DFT results

The H_i–B_Si complex in diamond cubic Si in Fd-3m (charge 0, C3v symmetry, local vibrational mode: the 3rd highest of 3) was studied in HSE06 at r2SCAN's lattice, where its harmonic frequency calculated in the 64-atom host supercell with one k-point equals 583 1/cm.
The point defect C_O in monoclinic HfO2 (charge +3, at a 3-fold site of O, C1 symmetry, local vibrational mode: the 2nd highest of 2, an asymmetric O-C-O stretch) was studied in PBEsol at r2SCAN's lattice (remark: its lab check passed, but had no case like this), where its harmonic frequency ω equals 949 1/cm.